Simulation summary

According to rVV10, Ge₂Ga₂O₅ (space group P-3m1, No. 164) has a lowest optical phonon frequency at Γ (imaginary shown as negative) of -158.8 cm^-1.
According to PBE, ordered Ga₀.₅Al₀.₅P (space group P3m1, No. 156) (-0.8% uniaxial strain along [0001]) has a lowest optical phonon frequency at Γ (imaginary shown as negative) of 89.71 cm^-1.
According to r2SCAN, PbSi7C8 (space group P3m1) has a lowest optical phonon frequency at Γ (imaginary shown as negative) of 63.75 cm^-1.
According to MACE-MPA-0 (machine-learned potential), Y₂Ga₂AlN₅ (space group R-3m, No. 166) has a lowest optical phonon frequency at Γ (imaginary shown as negative) of -154.1 cm^-1.
According to MACE-MPA-0 (machine-learned potential), HgTiCO (space group P3m1) (on the lattice of HgZrCO) has a lowest optical phonon frequency at Γ (imaginary shown as negative) of -36.17 cm^-1.
According to PBE, TiPtSi (space group F-43m) (+1% uniaxial strain along [001]) has a lowest optical phonon frequency at Γ (imaginary shown as negative) of 245.9 cm^-1, an average ε_∞ of 18.32 and an orientationally averaged refractive index in the long-wavelength limit of 4.280.
According to rev-vdW-DF2, 1T-platinum diselenide has a lowest optical phonon frequency at Γ (imaginary shown as negative) of 161.7 cm^-1.
According to SevenNet-l3i5 (machine-learned potential), ordered Sn₀.₅Si₀.₅O₂ (space group Cmmm, No. 65) (-1% biaxial strain in the (010) plane) has a lowest optical phonon frequency at Γ (imaginary shown as negative) of 125.0 cm^-1.
At the PET-OMat-S (machine-learned potential) level, Ag3Au3Sb2 (space group R3m) shows a lowest optical phonon frequency at Γ (imaginary shown as negative) of -36.79 cm^-1.
According to GFN1-xTB (tight binding), ordered Si₀.₅Ge₀.₅ (space group Imm2, No. 44) (+2% biaxial strain in the (001) plane, other dimensions held) has a lowest optical phonon frequency at Γ (imaginary shown as negative) of 59.01 cm^-1.
At the PBE level, half-Heusler TiNiSi (+1.6% uniaxial strain along [111], other dimensions held) shows a lowest optical phonon frequency at Γ (imaginary shown as negative) of 280.0 cm^-1.
At the SevenNet-l3i5 (machine-learned potential) level, a two-dimensional structure of tin monoxide shows a lowest optical phonon frequency at Γ (imaginary shown as negative) of 91.84 cm^-1.